{"formula": "Al2BN3", "sg": "Amm2, No. 38", "xc": "HSE06", "calculated band-gap energy [eV]": 3.9}
{"formula": "(1 0 0) YPd7Si2 surface", "sg": "I4/mmm, No. 139", "case": "film 6.0 angstroms in thickness", "xc": "HSE12", "calculated band-gap energy [eV]": 0.0}
{"formula": "Sr2ScSbO6", "sg": "P21/c", "case": "(010) surface, 11.4 Å film", "xc": "HSE06", "calculated band-gap energy [eV]": 4.0}
{"formula": "Si2Se", "sg": "Cmcm", "case": "sheet, 3 layers", "xc": "rVV10", "calculated band-gap energy [eV]": 0.0}
{"formula": "In8Se", "case": "(100) slab, around 11 Å in thickness", "xc": "HSE06", "calculated band-gap energy [eV]": 0.0}
{"formula": "AlInGa4SeS5", "sg": "Cm, No. 8", "xc": "r²SCAN+rVV10", "calculated band-gap energy [eV]": 1.9}
{"formula": "FrCrSe2", "case": "(11-20) film, about 8 Å thick (on the ordered crystal's own axes), with Na for the outermost Fr", "xc": "HSE06", "calculated band-gap energy [eV]": 1.0}
{"formula": "LaIrZn", "case": "(11-20) slab, about 11 Å thick, with cobalt in place of the outermost iridium", "xc": "optB88-vdW", "calculated band-gap energy [eV]": 0.0}
{"formula": "Ru2PtNiAl4", "sg": "R-3m", "case": "(11-20) surface, 8.4 Å film", "xc": "HSE06", "calculated band-gap energy [eV]": 0.0}
{"formula": "(1 1 0) Mg4ScSe5 surface", "sg": "I4/mmm, No. 139", "case": "film 10.8 angstroms in thickness", "xc": "HSE06", "calculated band-gap energy [eV]": 0.0}
{"formula": "K2Pd3Te4", "sg": "Fmmm, No. 69", "xc": "GGA-PBEsol", "remark": "doubtful: the gap is so narrow that the bands may be crossed or inverted", "calculated band-gap energy [eV]": 0.1}
{"formula": "(1 1 0) AuNiSb surface", "sg": "F-43m, No. 216", "case": "film 6.4 angstroms in thickness", "xc": "HISS+SOC", "calculated band-gap energy [eV]": 0.0}
{"formula": "(0 0 1) Fe4Pt2Pd3 surface", "sg": "C2/m, No. 12", "case": "film 15.3 angstroms in thickness", "xc": "HSE12s", "calculated band-gap energy [eV]": 0.0}
{"formula": "(10-10) ScRhAs surface", "sg": "P-62m, No. 189", "case": "film 17.0 angstroms in thickness", "xc": "HSE03", "calculated band-gap energy [eV]": 0.0}
{"formula": "(1 0 0) BaAuSn3 surface", "sg": "I4mm, No. 107", "case": "film 7.5 angstroms in thickness", "xc": "HSE12+SOC", "calculated band-gap energy [eV]": 0.0}
{"formula": "Ta3MoSi2", "sg": "Fmm2", "xc": "r²SCAN", "calculated band-gap energy [eV]": 0.0}
{"formula": "La6As2SbBi3", "sg": "C2/m, No. 12", "xc": "HSE06", "calculated band-gap energy [eV]": 0.0}
{"formula": "(1 1 0) Ti2InAl surface", "sg": "P4/mmm, No. 123", "case": "film 8.1 angstroms in thickness", "xc": "GGA-PBEsol", "calculated band-gap energy [eV]": 0.0}
{"formula": "YMnPdSi2", "sg": "I-4m2", "case": "(100) surface, 8.0 Å film", "xc": "HSE06", "calculated band-gap energy [eV]": 0.0}
{"formula": "TiRuIrAl", "sg": "F-43m", "case": "(110) surface, 12.8 Å film", "xc": "TASK", "calculated band-gap energy [eV]": 0.0}
{"formula": "NiCu5", "sg": "P-3m1", "xc": "HSE06", "calculated band-gap energy [eV]": 0.0}
{"formula": "(1 1 0) Ni5Ge surface", "sg": "Cmme, No. 67", "case": "film 8.1 angstroms in thickness", "xc": "HSEsol", "calculated band-gap energy [eV]": 0.0}
{"formula": "SrHOI", "sg": "Pnma", "case": "(110) surface, 9.2 Å film", "xc": "r²SCAN+rVV10", "calculated band-gap energy [eV]": 3.9}
{"formula": "(0 1 0) MgY3Pd2CuAl2 surface", "sg": "Amm2, No. 38", "case": "film 18.5 angstroms in thickness", "xc": "HSE06", "calculated band-gap energy [eV]": 0.0}